Computed values

compound  space group  system  method  displacement of F off the lattice site [Å]
rhodium metal (Rh)  Fm-3m  C-F pair, with C interstitial and F substituting off-center for Rh,, pair at 2.52 Å in a cell of 108 lattice sites, no bridging host atoms, 5 Rh in the first shell of C, 4 in that of F  r2SCAN meta-GGA  0.62
Ir  Fm-3m  C-F pair (interstitial C and F off-centre on a vacant Ir site), 108-site supercell, 4.77 Å apart, sharing no host neighbours, C beside 6 Ir, F beside 3 Ir  r2SCAN meta-GGA  0.64